First-principles data

NH4Mo3S6·NH3 (space group No. 6) was studied in r2SCAN+rVV10, where its formation energy from the elements equals -0.6 eV/atom.

The (110) facet of Ta5Zn (space group No. 123) was studied in r²SCAN, where its vacuum work function equals 4.8 eV.

TaW2Pd (space group No. 129) (compare: mixture) was studied in RPBE against the same mixture relaxed again, where its energy above the competing-phase mixture (RPBE) equals 27 meV/atom.

CaBe3O4 (space group No. 31) was studied in r²SCAN, where its D_calc equals 2.85 g/cc, its energy relative to competing phases equals 54 meV/atom and its atomization energy per atom equals 6.07 eV/atom.